DFT results

Q: What does HSE06 on r²SCAN geometries give for a Ga atom (bonded to 4 O at 1.81 to 1.91 Å) (the 2nd highest in coupling of 3 such) in low-density amorphous InGaZnO4 (4.75 g/cm³) (no defects, quench #6) (remark: such values missed their lab check; a learned potential made the glass; the sign means little, as η is near 1)?
A: The quadrupole coupling C_Q of ⁷¹Ga is -15.2 MHz.

Q: What does r²SCAN+rVV10 give for a free-standing ZrO2 slab (parent phase: monoclinic P21/c, orientation: (011), cation layers: 4) (clean slab) (remark: not checked against measurements)?
A: The effective coordination number in cation layer 1 (counted from the surface, mean of both faces) is 5.2 and the effective coordination number in cation layer 2 (counted from the surface, mean of both faces) is 6.4.

Task: estimate the HSE06 result for V_N near the Si3N4/GaN interface on the polar faces of GaN (GaN side of interface 2, the N-face (000-1) of GaN facing Si3N4, 3.3 Å in, 4 Ga neighbours) (remark: one site in one model).
Answer: net spin moment (charge state +1) 0.00 μB and shortest distance across the vacancy, Ga-Ga (charge state +1) 3.00 Å

Task: estimate the r²SCAN ΔSCF on r²SCAN+rVV10 geometries result for a surface In atom (bonded to 5 O; 0.9 Å below the surface's top heavy atom; one of 12 alike) of (111)-oriented bixbyite In2O3 with a bare surface (remark: its calibration, in a metal, may not carry over).
Answer: core-level In 3d5/2 binding energy (from the vacuum level, calibrated to one measured line) 449.55 eV

Q: What does r²SCAN+rVV10 give for yttrium-doped tetragonal Hf0.5Zr0.5O2 (space group P42/nmc) with Y on 6.25% of its cation sites and compensating vacancies on 1.56% of its O sites (epitaxially strained to the (111) plane of the polar phase at -3% biaxial strain, in its own lowest-energy orientation, single Hf15Zr15Y2O63 SQS) (remark: the tetragonal cell is distorted, and is tetragonal only on average)?
A: The density is 7.887 g/cm³ and the effective polar phonon frequency is 315 cm-1.

Task: estimate the r²SCAN+rVV10 result for a vacuum-separated Hf0.5Zr0.5O2 (001) slab containing 6 cation planes and constructed from the tetragonal structure (space group P42/nmc) (cations ordered in alternating Hf and Zr planes, 2 HCl added to each face of the 26 Å² surface cell, Miller indices for a 3.6 × 3.6 × 5.2 Å cell) (remark: not checked against measurements).
Answer: mean bond length of Cl bound to 1 cation (at the surface) 2.49 Å, mean Bader charge of Cl bound to 1 cation (at the surface) -0.66 e, mean bond length of O bound to 4 cations (at the surface) 2.21 Å, mean Bader charge of O bound to 4 cations (at the surface) -1.33 e, mean bond length of OH bound to 2 cations (at the surface) 2.08 Å and mean Bader charge of OH bound to 2 cations (at the surface) -0.65 e

Q: What does HSE06 on r²SCAN geometries (VASP) give for Cd on B's site at the coherent twin boundary on (111) in BAs (F-43m) (rotational twin, -1 charge state, energy zero at its bulk site on the lower-energy side of the polar interface) (remark: not checked against measurements; uncertain by about 0.005 eV from the potential step across the fault)?
A: The site energy (1.1 Å from the fault's middle towards the anion face, in hexagonal stacking) is -0.149 eV and the site energy (1.7 Å from the fault's middle towards the cation face, in cubic stacking) is -0.134 eV.

Task: estimate the r²SCAN+rVV10 result for one Ne atom in amorphous SiO2 (low density) (saddle point at a single cell's diffusion bottleneck, whose center is 2.93 Å from the closest atom of the guest-free glass, closest contact d(Ne–O) = 2.95 Å) (remark: the glass is a bond-switching model; a lower path may be missing; the top is approximate, as no saddle converged).
Answer: Bader charge of Ne -0.01 e, largest displacement of an atom of the glass 0.01 Å and strain energy of the glass 0.00 eV

Task: estimate the RPBE+D4 result for diffusion of the Si vacancy along the coincidence interface of Si-terminated CoSi2(111) with two sheets of graphene (supercell with 3:7 surface unit cells, rotation angle 10.9°, in-plane strains in graphene of 0.1% and 0.1%) (remark: the same calculation in r2SCAN missed its lab check; an idealized interface; its dispersion energy is unsure).
Answer: migration barrier (along [-101]) 1.41 eV, migration barrier (along [1-21]) 1.41 eV, migration barrier in the easiest direction minus the bulk's -0.45 eV and migration barrier in the easiest direction minus the bulk's, plus the segregation energy -1.56 eV

Q: What does ωB97X-D3(BJ) give for an intermediate complex in the ligand exchange NbCl5 + AlI3 → NbCl4I + AlClI2 in the gas phase (singlet, with both the reactant and the product bonds)?
A: The Al-Cl distance (bond that the reaction forms) is 2.23 Å and the Al-Cl Mayer bond order (bond that the reaction forms) is 0.74.

Task: estimate the scalar-relativistic ωB97M-V result for an isolated pair of neutral Be and Sn atoms (lowest electronic state found, relative to the separate atoms) (remark: not checked against measurements).
Answer: interaction energy (1.5 Å apart) 6.548 eV, interaction energy (1.6 Å apart) 4.083 eV, interaction energy (1.8 Å apart) 1.069 eV, interaction energy (2 Å apart) -0.327 eV and interaction energy (2.2 Å apart) -0.845 eV

Task: estimate the PBE0-D3(BJ) on r²SCAN+rVV10 geometries result for the reaction Si-O + H2O → Si-OH + H-O of one molecule with one Si-O bond in borosilicate glass with four B to 15 Si (modelled as Si30B8O72) (at one 1.62 Å bond picked for a low transition state, with the attacked Si bonded to 4 O, and the leaving O to 2 Si at an angle of 149° to the bond) (remark: barely checked against measurements; the glass is a bond-switching model; probably about 0.2 eV too low, to judge by coupled cluster on molecules).
Answer: transition-state energy (relative to the free gas and the empty glass) 0.71 eV and activation barrier (from the molecule's lowest state beside the bond) 0.80 eV